Simulation summary

compound & symmetry & experimental value & theory & remark & energy of formation [eV/atom] \\
\hline
Ge$_7$Si$_3$Sn$_6$ & Pm, monoclinic & - & TPSS & doubtful: it includes the strain energy of another functional's geometry & 0.11 \\
AuCoNi$_8$Sn$_2$ & P3m1, trigonal & - & TM & doubtful: it includes the strain energy of another functional's geometry & -0.07 \\
Ag2Te3 & R-3m & - & HSE06+D3(BJ) & - & 0.03 \\
Cr$_6$Ti$_7$ & R$\bar{3}$m, rhombohedral & - & SevenNet-l3i5 (machine-learned potential) & - & -0.08 \\
Ca$_2$LaNbO$_6$ & C2/m, monoclinic & - & r2SCAN & - & -3.31 \\
LuTiZr$_6$ & P$\bar{6}$m2, hexagonal & - & SCAN+rVV10 & doubtful: it includes the strain energy of another functional's geometry & 0.03 \\
S$_5$Sc$_8$SeTe$_6$ & Pm, monoclinic & - & r²SCAN+D3(BJ) & - & -1.75 \\
Os$_2$Pu & P6$_3$/mmc, hexagonal & - & r2SCAN & doubtful & -0.24 \\
BeNi$_2$Si & P4/mmm, tetragonal & - & r2SCAN & - & -0.43 \\
CsF$_4$P & C2, monoclinic & - & PET-MAD-S 1.6 (machine-learned potential) & - & -2.68 \\
Co3Ag2Cu & C2/m & - & r2SCAN & - & 0.28 \\
U$_3$Si (triuranium silicide) & I4/mmm, tetragonal & U3Si (I4/mcm): formation enthalpy -22 kcal/mol (298 K) & r²SCAN-L & - & -0.25 \\
Ag7In & Fmmm & - & r²SCAN+SOC & - & -0.03 \\
LaSbO$_4$ (lanthanum orthoantimonate) & I4$_1$/a, tetragonal & - & MACE-MPA-0 (machine-learned potential) & - & -2.50 \\
Pd$_2$Se$_3$ & Cmcm, orthorhombic & - & HSE06 & doubtful: it includes the strain energy of another functional's geometry & -0.45 \\
BiBrCa$_4$Te$_2$ & P2, monoclinic & - & vdW-DF-cx & doubtful: it includes the strain energy of another functional's geometry & -1.63 \\
GaGeSb & P$\bar{3}$m1, trigonal & - & LAK & doubtful: it includes the strain energy of another functional's geometry & -0.10 \\
GeRu$_7$Si$_6$ & P4/mmm, tetragonal & - & r2SCAN & doubtful: it includes the strain energy of another functional's geometry & -0.58 \\
C$_6$Ta$_5$V & C2/m, monoclinic & - & PET-MAD-S 1.6 (machine-learned potential) & - & -0.71 \\
MnMoSe$_4$ & C2/m, monoclinic & - & rev-vdW-DF2 & - & -0.40 \\
PdS$_2$Ti & P$\bar{6}$m2, hexagonal & - & r²SCAN+rVV10 & - & -1.09 \\
Hg$_2$SnTe$_4$Zn & P$\bar{4}$m2, tetragonal & - & HSE06 & - & -0.25 \\
Ag$_4$CaGe$_2$S$_8$Sr & P222, orthorhombic & - & PBEsol & - & -0.74 \\
HfTaW$_2$ & Fm$\bar{3}$m, cubic & - & HSE06 & - & 0.11 \\
Co$_4$CuPd & P$\bar{6}$, hexagonal & - & HSE06 & doubtful: it includes the strain energy of another functional's geometry & 0.00 \\
As$_2$PPb$_2$SbZn$_2$ & P1, triclinic & - & r2SCAN & - & -0.07 \\
AlB6As7 & R3 & - & RPA@r²SCAN & - & -0.13 \\
Zn4SeSTe2 & Ama2, #40 & - & HSE06 & - & -0.72 \\
Ca8Zn6CdIn & Cmmm & - & PBEsol & - & -0.25 \\
S$_7$Sb$_2$ & P$\bar{1}$, triclinic & - & LDA & doubtful: it includes the strain energy of another functional's geometry & -0.13 \\
Ag2SnS2Te & Imm2 & - & PET-OMat-S (machine-learned potential) & - & -0.21 \\
In3AsS3 & P21/m & - & WC & doubtful: it includes the strain energy of another functional's geometry & -0.39 \\